Formula  Space group  System  Functional  Compression modulus [GPa]  measured
BN  Fm-3m  -  PBEsol  401  BN (4-coordinate): bulk modulus = 369 GPa
Sn2SSe  #166  on the lattice of Pb2SSe  PBE  36  -